Calculations on Lu-substituted GaN in the layered hexagonal phase, kept flat, with Lu at 16.7% cation-site occupancy (stress-free, one quasi-random Ga40Lu8N48 cell) with LDA (remark: not checked against measurements) yield an a-axis length of 3.381 Å and a lattice constant c of 4.631 Å. Calculations on CH3NC adsorbed on the Al/Rh-terminated RhAl(110) surface with RPBE//rev-vdW-DF2 (remark: the same calculation in rev-vdW-DF2 missed its lab check) yield a ΔE_form with CH4, NH3 and H2 gases as the energy reference of 3.05 eV. With r2SCAN+rVV10, we obtain for the reaction N-H* + HfCp(OMe)3 → N-Hf(C5H5)(OMe)2* + MeOH (HfCp(OMe)3 = (cyclopentadienyl)trimethoxohafnium) at a full inhibitor layer of acetylacetone (enol) (bound by Hacac + NH2* → C5H7O2* + NH3; 3.4 per nm²), less one molecule per cell, on amorphous Si3N4, surface groups: 4.3 NH2/nm² + 4.3 NH/nm² (1.16 nm² cell) (remark: one patch of a glass that a learned potential made; the slab has a lower form) a d_TS(H–O), reacting atoms of 1.12 Å, a d_TS(Hf–N), reacting atoms of 2.48 Å, a d_TS(N–H), reacting atoms of 1.39 Å and a d_TS(Hf–O), reacting atoms of 2.15 Å. Calculations on the reaction Rh(EtCp)(cod)(g) + 67/2 N2O(g) → Rh(s) + 15 CO2(g) + 7 H2(g) + 67/2 N2(g) + 7/2 H2O(g) (cod: 1,5-cyclooctadiene) with rev-vdW-DF2 (remark: this method missed its lab check, putting depositions too far uphill) yield a ΔE_el for the reaction of -75.77 eV, a thermodynamic driving force as ΔG of reaction at 200 °C, each gas at 1 bar of -95.50 eV, a thermodynamic driving force as ΔG of reaction at 300 °C, each gas at 1 bar of -99.04 eV and a thermodynamic driving force as ΔG of reaction at 400 °C, each gas at 1 bar of -102.65 eV. Calculations on the Al adatom on Al/Cu-terminated θ-CuAl2(101) (top atoms shifted to the lowest form found in the cut's own cell) with r2SCAN + transition-state theory with r2SCAN vibrations (remark: this method missed its lab check on pure metals' adatoms; this form of the face wouldn't be stable in equilibrium; the path runs obliquely to this direction) yield a log10 of the defect diffusivity along [-1-11] in cm²/s at 300 °C of -6.8, a log10 surface mass diffusivity δD [cm³/s], stoichiometric crystal, [-1-11] direction, 100 °C of -25.9, a log10 surface mass diffusivity δD [cm³/s], stoichiometric crystal, [-1-11] direction, 300 °C of -19.8 and a log10 surface mass diffusivity δD [cm³/s], stoichiometric crystal, [-1-11] direction, 400 °C of -18.0. With PBE0-D3(BJ), we obtain for gaseous InH2Cl a d(In-H), centre to ligand of 1.706 Å, a d(In-Cl), centre to ligand of 2.345 Å, a central In atomic charge from intrinsic atomic orbitals of 0.76 e and a Bader partial charge on the In centre of 1.26 e. With r2SCAN-D4/SMD//B3LYP-D4 with no outer waters, we obtain for the aqueous conversion of [Zn(C6H4NO2)(H2O)4]⁺ (octahedral, singlet, ligand bound by 1 carboxyl O and 1 ring N) to [Zn(C6H4NO2)(H2O)3]⁺ (trigonal bipyramidal, singlet, ligand bound by 1 carboxyl O and 1 ring N) (balanced by liquid water; ligand, in any protonation state: picolinate) (remark: not checked against measurements) a standard ΔG at 25 °C of 5.7 kJ mol⁻¹. With transition-state theory on ωB97M-V//r2SCAN+rVV10 (no better than guessing on published processes), we obtain for the initial uptake of SiH3Cl with no inhibitor on Si(100)-(2×1) with H-Si-Si-H dimers versus OH-terminated amorphous SiO2 (4.1 groups/nm²) (precursor at 10 Pa) (remark: r2SCAN+rVV10 missed its lab check on sticking probabilities; first steps on ideal surfaces, not a film's selectivity; one patch of a glass that a learned potential made; the slab has a lower form; this approach missed its lab check on selectivity) a log₁₀[r_uptake(H-terminated Si)/r_uptake(SiO2)] at 400 °C of -7.3, a log₁₀[r_uptake(H-terminated Si)/r_uptake(SiO2)] at 500 °C of -6.2 and a log₁₀[r_uptake(H-terminated Si)/r_uptake(SiO2)] at 600 °C of -5.3. Calculations on N replacing O (NO) in theta-aluminum(III) oxide (charge 0, spin 1/2, on the O site with 3 Al at a mean 1.79 Å, about Cs symmetry, nucleus: Al with 3 O at 1.75 to 1.79 Å and 1 N at 1.82 Å, 1.82 Å from the atom with the most spin, mean of 2 alike) with DD-PBE0 on HSE06 geometries yield a ²⁷Al C_Q of 5.80 MHz and a spin density integrated over the atom's Voronoi cell of 0.005 electrons. With HSE06 (relaxed in HSE06), we obtain for the O-site Cl dopant in low-density a-InGaZnO4 (5.24 g/cc) (mean over sites) (remark: a learned potential made the glass; not checked against measurements; some of its traps are shallow in r2SCAN, and may ionise in a larger cell) a trap depth E_c − E_t (+1/-1) of -0.42 eV. Calculations on the reaction Zr* + 4 F* + 3 CF3COOH(g) → Zr vacancy + ZrF(CF3COO)3(g) + 3 HF(g) at a top Zr atom (originally bonded to 6 F) on β-phase ZrF4(100) (1.54 nm² cell) with RPBE//r2SCAN+rVV10 (remark: r2SCAN+rVV10 missed its lab check on which materials etch) yield an overall reaction energy per removed atom of 1.98 eV. Calculations on the oxidation by CH3COOOH in aqueous solution of the Si–Ge bond in SiGe under native oxide (modeled as a Si(OSiH3)(GeH3)2-GeH3 cluster) (3 further explicit waters, etchant at 1 mol/L, one-step oxidation) with ωB97M-V/C-PCM//B3LYP-D4 (remark: this method missed its lab check; ωB97M-V's barriers for Ge and SiGe are far above those from measured etch rates) yield a largest free energy barrier at 25 °C measured from the reactants or any preceding minimum of 115.6 kJ mol⁻¹ and a log10(k_Eyring/s⁻¹) per bond at 25 °C with 1 mol/L etchant of -7.5.